First-principles data

AlSb0.6875As0.3125/InSb0.1875As0.8125 heterojunction, strained to InAs (001) by HSE06+SOC => conduction-band edge of InSb0.1875As0.8125 above that of AlSb0.6875As0.3125 -1.145 eV, valence-band edge of AlSb0.6875As0.3125 above that of InSb0.1875As0.8125 -0.144 eV, calculated Eg(AlAs0.3125Sb0.6875) 1.401 eV, calculated Eg(InAs0.8125Sb0.1875) 0.112 eV